Computed values

We ran a learned potential, on a structure that it relaxed and DFT didn't on Er11Co4Al9 (space group Cmmm) (partner: Cu(001), face: (0 1 0)) and found that its work of adhesion to Cu(001) by a learned potential, on a structure that it relaxed and DFT didn't is 0.99 J/m².